Calculated properties

With PBEsol, we obtain for C2 Mo1 Ta1 (P6_3/mmc, hexagonal) an elastic constant C33 of 806.6 GPa, an elastic constant C44 of 218.0 GPa, a Poisson's ratio (Hill average) of 0.242, a longitudinal speed of sound in a polycrystal of 7.350 km/s, a transverse speed of sound in a polycrystal of 4.287 km/s and an elastic Debye temperature of 640.9 K. With HSE06, we obtain for Ca1 Co2 Ge1 Si1 (I4mm, tetragonal) an elastic constant C33 of 158.4 GPa, an elastic constant C44 of 82.38 GPa, a Poisson's ratio (Hill average) of 0.196, a longitudinal speed of sound in a polycrystal of 6.312 km/s, a transverse speed of sound in a polycrystal of 3.881 km/s and an elastic Debye temperature of 514.3 K. With PBEsol, we obtain for Ba2 Cl1 H3 (P-3m1, trigonal) an elastic constant C33 of 47.40 GPa, an elastic constant C44 of 19.73 GPa, a Poisson's ratio (Hill average) of 0.268, a longitudinal speed of sound in a polycrystal of 3.725 km/s, a transverse speed of sound in a polycrystal of 2.098 km/s and an elastic Debye temperature of 257.9 K. Calculations on HfPbSe3Te (P3m1) with r²SCAN+D3(BJ) yield an elastic constant C33 of 31.31 GPa, an elastic constant C44 of 6.42 GPa and a Poisson's ratio (Hill average) of 0.284. Calculations on N2 Ta1 Zr1 (P-62m, hexagonal) with PBEsol yield an elastic constant C33 of 746.0 GPa, an elastic constant C44 of 147.8 GPa, a Poisson's ratio (Hill average) of 0.245, a longitudinal speed of sound in a polycrystal of 6.943 km/s, a transverse speed of sound in a polycrystal of 4.034 km/s and an elastic Debye temperature of 594.0 K. Calculations on Bi2 Ca1 Li2 Sr1 (P-3m1, trigonal) with PBEsol yield an elastic constant C33 of 50.81 GPa, an elastic constant C44 of 28.66 GPa, a Poisson's ratio (Hill average) of 0.178, a longitudinal speed of sound in a polycrystal of 3.492 km/s, a transverse speed of sound in a polycrystal of 2.185 km/s and an elastic Debye temperature of 239.6 K. Calculations on Bi1 Na1 Se1 Te1 (R3m, rhombohedral) with PBEsol yield an elastic constant C33 of 42.99 GPa, an elastic constant C44 of 19.38 GPa, a Poisson's ratio (Hill average) of 0.260, a longitudinal speed of sound in a polycrystal of 3.058 km/s, a transverse speed of sound in a polycrystal of 1.741 km/s and an elastic Debye temperature of 187.3 K. Calculations on HfNb3V2N6 (P3m1) with PBEsol yield an elastic constant C33 of 656.5 GPa, an elastic constant C44 of 165.4 GPa, a Poisson's ratio (Hill average) of 0.256, a longitudinal speed of sound in a polycrystal of 8.015 km/s, a transverse speed of sound in a polycrystal of 4.590 km/s and an elastic Debye temperature of 706.4 K. Calculations on Cu4Zn3Al (I4/mmm) with HSE06 yield an elastic constant C33 of 129.2 GPa, an elastic constant C44 of 98.86 GPa, a Poisson's ratio (Hill average) of 0.314, a longitudinal speed of sound in a polycrystal of 4.849 km/s, a transverse speed of sound in a polycrystal of 2.525 km/s and an elastic Debye temperature of 357.4 K. With PBEsol, we obtain for Al2 Ru4 Ti1 W1 (P4/mmm, tetragonal) an elastic constant C33 of 448.4 GPa, an elastic constant C44 of 131.7 GPa, a Poisson's ratio (Hill average) of 0.275, a longitudinal speed of sound in a polycrystal of 6.508 km/s, a transverse speed of sound in a polycrystal of 3.629 km/s and an elastic Debye temperature of 501.5 K. Calculations on Pt1 S1 Sn1 Te3 (P3m1, trigonal) with rVV10 yield an elastic constant C33 of 48.86 GPa, an elastic constant C44 of 5.73 GPa and a Poisson's ratio (Hill average) of 0.386. With PBEsol, we obtain for Al1 Ga5 N5 P1 (P3m1, trigonal) an elastic constant C33 of 305.6 GPa, an elastic constant C44 of 71.70 GPa, a Poisson's ratio (Hill average) of 0.283, a Vickers hardness (empirical estimate) of 12.15 GPa, a longitudinal speed of sound in a polycrystal of 7.083 km/s and a transverse speed of sound in a polycrystal of 3.897 km/s. Calculations on S2 Se1 Te1 Zn4 (P3m1, trigonal) with PBEsol yield an elastic constant C33 of 125.7 GPa, an elastic constant C44 of 23.92 GPa, a Poisson's ratio (Hill average) of 0.305, a longitudinal speed of sound in a polycrystal of 4.556 km/s, a transverse speed of sound in a polycrystal of 2.413 km/s and an elastic Debye temperature of 286.4 K. With PBEsol, we obtain for C2 Ga1 Ge1 Mo4 (P-6m2, hexagonal) an elastic constant C33 of 337.3 GPa, an elastic constant C44 of 130.7 GPa, a Poisson's ratio (Hill average) of 0.297, a longitudinal speed of sound in a polycrystal of 6.368 km/s, a transverse speed of sound in a polycrystal of 3.422 km/s and an elastic Debye temperature of 483.4 K. Calculations on Ca1 Rh1 Si1 (P4/nmm, tetragonal) with PBEsol yield an elastic constant C33 of 78.85 GPa, an elastic constant C44 of 45.69 GPa, a Poisson's ratio (Hill average) of 0.225, a longitudinal speed of sound in a polycrystal of 5.436 km/s, a transverse speed of sound in a polycrystal of 3.237 km/s and an elastic Debye temperature of 398.9 K. With PBEsol, we obtain for barium indate (P4/mmm, tetragonal) an elastic constant C33 of 128.9 GPa, an elastic constant C44 of 36.92 GPa and a Poisson's ratio (Hill average) of 0.374. With PBEsol, we obtain for Y3CoAl3Sn2 (P-62m) an elastic constant C33 of 162.6 GPa, an elastic constant C44 of 86.17 GPa, a Poisson's ratio (Hill average) of 0.213, a longitudinal speed of sound in a polycrystal of 5.399 km/s, a transverse speed of sound in a polycrystal of 3.262 km/s and an elastic Debye temperature of 390.6 K. Calculations on In4NPAs2 (P-42m) with HSE12s yield an elastic constant C33 of 109.5 GPa, an elastic constant C44 of 43.60 GPa, a Poisson's ratio (Hill average) of 0.302, a Vickers hardness (empirical estimate) of 5.284 GPa, a longitudinal speed of sound in a polycrystal of 4.651 km/s and a transverse speed of sound in a polycrystal of 2.479 km/s. With LDA, we obtain for LiYTe2 (I41/amd) an elastic constant C33 of 71.64 GPa, an elastic constant C44 of 19.45 GPa, a Poisson's ratio (Hill average) of 0.251, a longitudinal speed of sound in a polycrystal of 3.853 km/s, a transverse speed of sound in a polycrystal of 2.221 km/s and an elastic Debye temperature of 245.5 K. Calculations on C3 Hf4 N1 (P4/mmm, tetragonal) with PBEsol yield an elastic constant C33 of 550.3 GPa, an elastic constant C44 of 187.8 GPa, a Poisson's ratio (Hill average) of 0.191, a longitudinal speed of sound in a polycrystal of 6.319 km/s, a transverse speed of sound in a polycrystal of 3.908 km/s and an elastic Debye temperature of 559.9 K. With PBEsol, we obtain for Ni1 Si4 Ta1 (R-3m, rhombohedral) an elastic constant C33 of 336.1 GPa, an elastic constant C44 of 100.8 GPa, a Poisson's ratio (Hill average) of 0.303, a longitudinal speed of sound in a polycrystal of 6.250 km/s, a transverse speed of sound in a polycrystal of 3.320 km/s and an elastic Debye temperature of 451.5 K. Calculations on Au1 Ba2 N1 (R-3m, rhombohedral) with PBEsol yield an elastic constant C33 of 81.67 GPa, an elastic constant C44 of 25.95 GPa, a Poisson's ratio (Hill average) of 0.309, a longitudinal speed of sound in a polycrystal of 3.014 km/s, a transverse speed of sound in a polycrystal of 1.584 km/s and an elastic Debye temperature of 175.5 K. Calculations on Na2CaO2 (P-3m1) with PBEsol yield an elastic constant C33 of 79.53 GPa, an elastic constant C44 of 51.47 GPa, a Poisson's ratio (Hill average) of 0.238, a longitudinal speed of sound in a polycrystal of 6.511 km/s, a transverse speed of sound in a polycrystal of 3.816 km/s and an elastic Debye temperature of 527.0 K. Calculations on Ir1 Si2 (I4/mcm, tetragonal) with HSE06 yield an elastic constant C33 of 465.3 GPa, an elastic constant C44 of 56.45 GPa, a Poisson's ratio (Hill average) of 0.317, a longitudinal speed of sound in a polycrystal of 6.014 km/s, a transverse speed of sound in a polycrystal of 3.111 km/s and an elastic Debye temperature of 429.1 K. Calculations on In1 N2 Y1 (P3m1, trigonal) with PBEsol yield an elastic constant C33 of 104.2 GPa, an elastic constant C44 of 44.66 GPa, a Poisson's ratio (Hill average) of 0.359, a longitudinal speed of sound in a polycrystal of 5.239 km/s, a transverse speed of sound in a polycrystal of 2.454 km/s and an elastic Debye temperature of 322.9 K. With PBEsol, we obtain for Hf3TaPd2 (P4mm) an elastic constant C33 of 174.7 GPa, an elastic constant C44 of 78.32 GPa, a Drude plasma energy (mean over directions) of 3.705 eV, a Drude plasma energy (in the basal plane) of 3.940 eV, a Drude plasma energy (along c) of 3.182 eV and a resistivity times mean free path, ρλ (mean over directions) of 17.13 10⁻¹⁶ Ω m². Calculations on Cd2 Se1 Sn2 Te3 (R3m, rhombohedral) with r2SCAN yield an elastic constant C33 of 75.17 GPa, an elastic constant C44 of 25.98 GPa, a Poisson's ratio (Hill average) of 0.303, a longitudinal speed of sound in a polycrystal of 3.506 km/s, a transverse speed of sound in a polycrystal of 1.863 km/s and an elastic Debye temperature of 202.2 K. Calculations on Al8 Co1 Ti2 (P4/mmm, tetragonal) with PBEsol yield an elastic constant C33 of 222.2 GPa, an elastic constant C44 of 78.90 GPa, a Poisson's ratio (Hill average) of 0.229, a longitudinal speed of sound in a polycrystal of 7.720 km/s, a transverse speed of sound in a polycrystal of 4.576 km/s and an elastic Debye temperature of 609.9 K. With HSE06, we obtain for AgCuPS4 (I-4) an elastic constant C33 of 46.90 GPa, an elastic constant C44 of 9.46 GPa, a Poisson's ratio (Hill average) of 0.380, a longitudinal speed of sound in a polycrystal of 3.922 km/s, a transverse speed of sound in a polycrystal of 1.723 km/s and an elastic Debye temperature of 206.5 K. With HSE06, we obtain for Ba1 Cu1 Ge2 Ru1 (I-4m2, tetragonal) an elastic constant C33 of 62.41 GPa, an elastic constant C44 of 42.02 GPa, a Poisson's ratio (Hill average) of 0.296, a longitudinal speed of sound in a polycrystal of 3.790 km/s, a transverse speed of sound in a polycrystal of 2.040 km/s and an elastic Debye temperature of 244.8 K. With PBEsol, we obtain for C4 Mo2 Si1 Zr1 (P3m1, trigonal) an elastic constant C33 of 308.7 GPa, an elastic constant C44 of 64.16 GPa, a Poisson's ratio (Hill average) of 0.339, a longitudinal speed of sound in a polycrystal of 7.159 km/s, a transverse speed of sound in a polycrystal of 3.537 km/s and an elastic Debye temperature of 507.2 K. Calculations on Al2 Cu4 Ti1 Zn1 (P4/mmm, tetragonal) with PBEsol yield an elastic constant C33 of 163.5 GPa, an elastic constant C44 of 93.39 GPa, a Poisson's ratio (Hill average) of 0.318, a longitudinal speed of sound in a polycrystal of 5.653 km/s, a transverse speed of sound in a polycrystal of 2.921 km/s and an elastic Debye temperature of 413.9 K.